First-principles data

formula & case & functional & remark & formation energy at the electrode's Fermi level (against bcc Nb and hcp Hf) [eV] \\
\hline
Nb_Hf substitutional defect in the TiN(001)/m-HfO2(010)/TiN(001) heterostructure with 3.7 O/nm² in excess & interface 1, 2.9 Å from the electrode's outermost plane, site with 6 O neighbours, 9.4×10¹³ per cm² & LAK & one site in one model; not checked against measurements & 2.61 \\